crystal & space group & system & functional & remark & calculated band gap [eV] \\
\hline
tetragonal LiLaSb$_2$ & P4/nmm, No. 129 & - & r2SCAN+rVV10 & - & 0.00 \\
monoclinic Rb$_2$MgSnCl$_6$ & P2$_1$, No. 4 & - & r2SCAN+rVV10 & - & 2.66 \\
tetragonal SmOF & - & - & r²SCAN & 4f levels left out & 5.37 \\
rhombohedral Na$_4$SrAs$_2$ & R$\bar{3}$m, No. 166 & start: r²SCAN & GW (G0W0@r2SCAN) & - & 1.57 \\
tetragonal Na$_2$CdTiS$_4$ & I$\bar{4}$, No. 82 & - & DD-r2SCANH with spin-orbit coupling & - & 3.67 \\
Cs₂CuHCl₆ & C2/m & - & r2SCAN+rVV10 & - & 0.73 \\
tetragonal Hf$_2$TiGeO$_8$ & I$\bar{4}$, No. 82 & - & DD-RSH-CAM with spin-orbit coupling & - & 6.16 \\
tetragonal Tl$_2$MgI$_2$Cl$_2$ & I4/mmm, No. 139 & - & DD-r2SCANH with spin-orbit coupling & - & 4.20 \\
ReO3-type CaZrF$_6$ & - & - & HSE & - & 9.28 \\
trigonal Mg$_2$HgF$_6$ & P$\bar{3}$1m, No. 162 & - & HSE & - & 5.01 \\
orthorhombic BaCl$_2$ & Pnma, No. 62 & - & HSE & - & 6.30 \\
K2SnO2 & P212121 & - & HSE & - & 3.20 \\
rhombohedral EuSn$_3$I$_8$ & R$\bar{3}$m, No. 166 & - & r2SCAN+rVV10 & - & 0.41 \\
cubic RhSCl & F$\bar{4}$3m, No. 216 & - & r²SCAN & - & 1.23 \\
tetragonal Mg$_2$SnGeP$_4$ & I$\bar{4}$, No. 82 & - & r²SCAN & - & 1.88 \\
BaSrIn4P4 & P-3m1 & - & HSE & - & 0.81 \\